tetragonal beta-bismuth(III) oxide | DFT-HSE06 | high-frequency dielectric constant ε∞: 5.39 | refractive index (RI): 2.32 | birefringence: 0.027 | below-bandgap Fresnel reflectance: 0.158 | electronic polarizability volume: 12.3 Å³ per formula unit [experiment: Bi2O3 (cubic): refractive index = 2.42 (at 589 nm)]
MgNiCoF₆ (P3̄1c, #163), at 300 K | r2SCAN+U | phononic part of the thermal conductivity for heat flow along the crystallographic a axis: 8.6 W m⁻¹ K⁻¹ | lattice thermal conductivity along [010]: 8.6 W m⁻¹ K⁻¹ | κ_lat (c axis): 7.5 W m⁻¹ K⁻¹
sarcopside iron(II) phosphate | r2SCAN+U | rms displacement of Fe along the a axis at 298 K: 0.082 Å | rms displacement u_rms of Fe along [010] at T = 298 K: 0.080 Å | root-mean-square displacement of iron along the c axis at 298 K: 0.082 Å | rms displacement of P along the a axis at 298 K: 0.072 Å | rms displacement u_rms of P along [010] at T = 298 K: 0.066 Å | root-mean-square displacement of phosphorus along the c axis at 298 K: 0.071 Å
Si₂BP (I4̄2d, #122), negative charge carriers (e⁻) | r2SCAN+SOC (remark: The undoped crystal's own electrons and holes change the coefficient by 10 μV/K or more up to 10¹⁸ per cm³ at 600 K and up to 10¹⁹ at 900 K, and the second set's often at heavier doping and lower temperature too. Those values hang on the gap, and on giving electrons and holes the same relaxation time. r2SCAN usually makes a gap too narrow. HSE06 gives these bands a gap of 0.93 eV) | highest power factor normalised by the relaxation time at 300 K: 9.2 ×10¹⁰ W/(m K² s) | highest power factor normalised by the relaxation time at 600 K: 24 ×10¹⁰ W/(m K² s) | highest power factor normalised by the relaxation time at 900 K: 42 ×10¹⁰ W/(m K² s)
In2SiTe (I-42d) | r2SCAN+SOC (remark: The undoped crystal's own electrons and holes change the coefficient by 10 μV/K or more up to 10¹⁸ per cm³ at 900 K, and the second set's often at heavier doping and lower temperature too. Those values hang on the gap, and on giving electrons and holes the same relaxation time. r2SCAN usually makes a gap too narrow. HSE06 gives these bands a gap of 0.98 eV) | intrinsic S at T = 600 K (DOS scattering model): -611 μV K⁻¹ | intrinsic S at T = 900 K (DOS scattering model): -408 μV K⁻¹
In₄SnSe₈ (R3m, #160) | r2SCAN+rVV10 | ⟨ωph⟩: 131 1/cm | Debye temperature θD from the average phonon frequency: 250 K | widest phononic band gap: 0 1/cm | zero-point energy (ZPE): 24.3 meV/atom | constant-volume specific heat capacity at 298 K: 0.258 J/g·K
kermesite (antimony oxysulfide) | r2SCAN+rVV10 | energy above the hull (EAH): 0.0 meV/atom | E_coh: 3.62 eV/atom | density: 4.83 g cm⁻³ | SOC-corrected formation energy: -0.689 eV/atom [experiment: density = 4.68 g/cm³ (kermesite, specific gravity)]
Er2ZnS4 (Pnma) | DFT-r2SCAN | dν/dP of the highest-wavenumber mode: 6.8 cm-1/GPa | Grüneisen parameter of the highest-frequency mode: 1.35 | smallest Gruneisen parameter of phonon modes at 50 cm-1 and above: -1.2 | bulk modulus B: 74 GPa